Computed values

When the (11-21) facet of trigonal Ti2Ge2F15 in P3 is calculated with r²SCAN+U+rVV10 (remark: perhaps lowered by a distortion), the γ_surf is 0.19 J/m².

When the (110) surface of LiCuMgSnS4 in Pc is calculated with r²SCAN, the γ_surf is 0.41 J/m².

When the (111) facet of orthorhombic Pt11Ge6 in C222 is calculated with r²SCAN, the γ_surf is 1.13 J/m².

We ran LDA on the (100) facet of monoclinic Zr2ZnN in C2/m and found that its γ_surf is 1.59 J/m².

When the (100) facet of NaCl-type CaSe is calculated with r²SCAN+rVV10, the γ_surf is 0.56 J/m².

We ran r²SCAN on the (001) facet of orthorhombic Sr7Ge2S6 in Fmm2 (remark: may be polar) and found that its γ_surf is 0.42 J/m².

We ran r²SCAN on the (100) facet of tetragonal Sc2ZrWOs4 in P4/mmm and found that its γ_surf is 2.68 J/m².

When the (130) facet of orthorhombic SrY4O6 in Cmcm is calculated with r²SCAN, the γ_surf is 0.79 J/m².